DFT results

compound  system  method  remark  ionisation energy EI on the P+ side [eV]  IP (P⁻ surface) [eV]  E_vac − E_CBM at the positive polar face [eV]  electron affinity of the negative polar surface [eV]  calculated bandgap (counting any surface states) [eV]
unsupported (111) nanosheet comprising 5 cationic layers of orthorhombic Pca21-ZrO2  polar axis c, with 2 × (O replaced by 2 F) on each face per 46 Å² cell  r2SCAN+rVV10  not checked against measurements; it may have no barrier to the lower form; only metastable; the k-mesh can miss a band edge  7.80  9.10  4.12  5.42  3.68